First-principles data

* zinc-blende GaAs (F-43m), O on As's site next to interstitial H, charge +1, spin 1/2, about Cs symmetry, nucleus: H with 1 O at 0.99 Å, part of the defect, 2.26 Å from the atom with the most spin: HSE06 (remark: this charge is never the stable one) ¹H principal hyperfine coupling constant (smallest in magnitude) 25.5 MHz, intermediate-magnitude principal value of the ¹H hyperfine tensor -34.6 MHz, ¹H principal hyperfine coupling constant (largest in magnitude) -35.0 MHz